the gas-phase reaction Hf(CH3O)3Cp + SiH(OSiH3)3 → HfH(CH3O)2Cp + Si(OCH3)(OSiH3)3 (second reactant: a molecular model of a hydride; surface modeled: silica) was studied in r2SCAN-D4//ωB97X-D3(BJ) (remark: not checked against measurements; DFT didn't confirm the whole path), where its transition-state enthalpy at 298 K (relative to the separated reactants, singlet path, step 1 of 2) equals -10.2 kJ/mol.

Within PW6B95-D3(BJ)//ωB97X-D3(BJ), the gas-phase reaction CoCp(CO)2 + Si(OCH3)(OSiH3)3 → Co(CH3O)(CO)2 + Si(OSiH3)3(cyclo[CHCHCHCHCH]) (second reactant: a molecular model of a methoxy group; surface modeled: silica) (remark: not checked against measurements; a lower saddle may exist) is found to have a transition-state enthalpy at 298 K (relative to the separated reactants, triplet path, step 1 of 2) of 141.3 kJ/mol.

Within CCSD(T)//ωB97X-D3(BJ), the gas-phase ligand exchange Nb(CH3)3Cl2 + BH3 → NbH(CH3)2Cl2 + BH2CH3 (remark: not checked against measurements; part of the path wasn't followed, so the barrier may be higher; its basis overbinds saddles with such heavy atoms, so the barrier is probably too low) is found to have a transition-state enthalpy at 298 K (relative to the separated reactants, singlet path) of 19.5 kJ/mol.

the gas-phase ligand exchange ScBr3 + SiF4 → ScBr2F + SiBrF3 was studied in CCSD(T)//ωB97X-D3(BJ) (remark: not checked against measurements; the saddle lies below the separated products; part of the path wasn't followed, so the barrier may be higher; its basis overbinds saddles with such heavy atoms, so the barrier is probably too low), where its transition-state enthalpy at 298 K (relative to the separated reactants, singlet path) equals 14.7 kJ/mol.

Within PBE0-D3(BJ)//ωB97X-D3(BJ), the gas-phase ligand exchange Nb(N(CH3)2)5 + BH3 → NbH(N(CH3)2)4 + BH2N(CH3)2 (remark: not checked against measurements) is found to have a transition-state enthalpy at 298 K (relative to the separated reactants, singlet path, step 2 of 2) of -127.8 kJ/mol.

Within ωB97M-V//ωB97X-D3(BJ), the gas-phase ligand exchange Rh(acac)(cod) + SiCl4 → Rh(cod)Cl + SiCl3OC(CH3)(CHC(CH3)(O)) (acac: acetylacetonate, cod: 1,5-cyclooctadiene) (remark: not checked against measurements) is found to have a transition-state enthalpy at 298 K (relative to the separated reactants, singlet path, step 1 of 2) of 35.7 kJ/mol.

Within ωB97M-V//ωB97X-D3(BJ), the homogeneous gas reaction in which Mo(CH2CHCHCH2)2 oxidatively adds H2 to afford MoH2(CH2CHCHCH2)2 (remark: this method missed its lab check on activation energies; a lower saddle may exist) is found to have a transition-state enthalpy at 298 K (relative to the separated reactants, triplet path, step 1 of 2) of -3.5 kJ/mol.

the gas-phase protonolysis of CpTa(CO)4 by HI, giving TaI(CO)4 and CpH was studied in PW6B95-D3(BJ)//ωB97X-D3(BJ) (remark: the same calculation in ωB97M-V missed its lab check on activation energies; DFT didn't confirm the whole path; part of the path wasn't followed, so the barrier may be higher), where its transition-state enthalpy at 298 K (relative to the separated reactants, singlet path) equals 127.0 kJ/mol.